Simulation summary

## TlAgS (space group Pnma)
r2SCAN results
field gradient Vzz (Tl): -4.86 ×10²¹ V/m²
field gradient's asymmetry (Tl): 0.06
field gradient Vzz (Ag): 17.8 ×10²¹ V/m²
field gradient's asymmetry (Ag): 0.04
field gradient Vzz (S): -5.16 ×10²¹ V/m²
field gradient's asymmetry (S): 0.30